Simulation summary

## potassium sodium iron oxide K2NaFeO3 (Cmme), nitrogen substituting for oxygen (next to 1 Fe), 1 in 12
GGA-PBEsol results
total magnetic moment per cell: 1 μB
maximum local spin moment: 3.354 μB

## tellurium trioxide (TeO3) (R-3c), zirconium substituting for tellurium, 1 in 8
mBJ results
total magnetic moment per cell: 2 μB
maximum local spin moment: 0.242 μB

## titanium platinum silicide TiPtSi (Pnma), neutral lithium in an interstitial position, 24-atom cell
TPSSh results
remark: doubtful
total magnetic moment per cell: 0.000 μB
maximum local spin moment: 0.001 μB

## In3Al2PAs4 (Imm2), tin substituting for arsenic (site 4 of 4), 1 in 20
HSE12 results
remark: doubtful
total magnetic moment per cell: 1 μB

## potassium hexabromotellurate (K2TeBr6) (P21/c), sulfur substituting for bromine (site 2 of 3), 1 in 24
r2SCAN+D4 results
total magnetic moment per cell: 1 μB
maximum local spin moment: 0.247 μB

## MgCd6Se3Te4 (R3m), indium substituting for cadmium (site 5 of 6), 1 in 18
r2SCAN+D4 results
remark: doubtful: the moment doesn't fit the electron count, so bands are partly filled on this k-mesh
total magnetic moment per cell: 0.556 μB
maximum local spin moment: 0.128 μB

## Cr4SnSe8 (R-3m), neutral Se vacancy (site 2 of 2), 26-atom cell
HSE results
total magnetic moment per cell: 22.45 μB
maximum local spin moment: 3.163 μB

## MgPd3O6 (Cmmm), Cu substituting for Pd (6-fold site), 1 in 12
r²SCAN results
remark: doubtful: the moment doesn't fit the electron count, so bands are partly filled on this k-mesh
total magnetic moment per cell: 1.5 μB
maximum local spin moment: 0.926 μB

## cesium hexafluoroplatinate(IV) (Cs2PtF6) (P-3m1), strontium substituting for cesium, 25% Sr
AM05 results
total magnetic moment per cell: 1 μB
maximum local spin moment: 0.637 μB

## aluminum niobate (AlNbO4) (P2/c), neutral niobium-on-aluminum antisite defect, 48-atom cell
SCAN results
total magnetic moment per cell: 2 μB
maximum local spin moment: 0.900 μB

## IGZO (InGaZnO4) (R3m), tungsten substituting for indium, 1 in 4
GGA-PBEsol results
remark: doubtful: the moment doesn't fit the electron count, so bands are partly filled on this k-mesh
total magnetic moment per cell: 2.312 μB
maximum local spin moment: 1.166 μB

## wurtzite AlN (P63mc), Ge substituting for N, 1 in 24
r2SCAN+rVV10 results
total magnetic moment per cell: 1 μB
maximum local spin moment: 0.312 μB

## sodium lithium rhodium hydride Na2LiRhH6 (P-3m1), calcium substituting for sodium, 1 in 6
GGA-PBEsol results
remark: doubtful
total magnetic moment per cell: 0.099 μB
maximum local spin moment: 0.008 μB

## copper indium aluminum oxide CuInAl4O8 (F-43m), neutral copper-on-indium antisite defect, 56-atom cell
r2SCAN+rVV10 results
total magnetic moment per cell: 2 μB
maximum local spin moment: 0.374 μB

## tin disulfide (SnS2) (I41/amd), sodium substituting for tin, 1 in 8
AM05 results
remark: doubtful: the k-mesh, or the interpolation on it, may be too coarse
total magnetic moment per cell: 0.333 μB
maximum local spin moment: 0.087 μB

## SnZnSSe, In substituting for Zn in a sheet, 1 in 9
r2SCAN+D3(BJ)-ATM results
remark: doubtful
total magnetic moment per cell: 0.500 μB
maximum local spin moment: 0.052 μB